{"formula": "HfZr2Nb2N5", "sg": "R3m", "case": "(0001) biaxial strain, ε∥ = +1.6%, ε⊥ = 0", "xc": "MACE-MPA-0 (machine-learned potential)", "E_strain [meV per atom]": 10.40, "average in-plane stress (tensile positive) [GPa]": 8.566}
{"formula": "LaAlO3 (lanthanum aluminate)", "sg": "Imma", "case": "under uniaxial strain of +1% in the [001] direction", "xc": "MACE-MPA-0+D3(BJ) (machine-learned potential)", "E_strain [meV per atom]": 1.075, "σ (uniaxial, tension positive) [GPa]": 3.125}
{"formula": "WZrS4", "case": "two-dimensional (2D) nanosheet, uniaxially strained in-plane by +0.5%, normal to a shortest lattice vector", "xc": "GFN1-xTB (tight binding)", "E_strain [meV per atom]": 0.063, "in-plane uniaxial stress (+ tensile, − compressive) [N/m]": 0.304}
{"formula": "Mo4SSeTe6", "sg": "P3m1", "case": "+0.8% biaxial strain in the (0001) plane", "xc": "r2SCAN+rVV10", "E_strain [meV per atom]": 1.514, "average in-plane stress (tensile positive) [GPa]": 1.336}